Simulation summary

We ran PET-OMat-S (machine-learned potential) on MoTiN₂O₂ (C2/m) (-0.5% biaxial strain in the (010) plane) and found that its E_strained − E_unstrained is 0.541 meV/atom and its average of the two in-plane principal stresses (tension taken as positive) is -1.389 GPa.
We ran PBE+D3(BJ) on a two-dimensional crystal of GeSSe (-1.5% biaxial strain in its plane) and found that its E_strained − E_unstrained is 5.759 meV/atom and its avg. in-plane σ_2D (tension > 0) is -1.316 N/m.
We ran GGA-PBE on tetragonal PbTiO3 (P4mm) (-1.6% biaxial strain in the (001) plane) (remark: doubtful: it relaxed to a cell whose proportions differ from the given one's by over 8%) and found that its E_strained − E_unstrained is 3.820 meV/atom and its average of the two in-plane principal stresses (tension taken as positive) is -2.748 GPa.
We ran CHGNet 0.3.0 (machine-learned potential) on Ga3AlN4 (P3m1) (+1.2% shear strain between [0001] and [1-100]) and found that its E_strained − E_unstrained is 0.341 meV/atom and its shear stress τ is 0.750 GPa.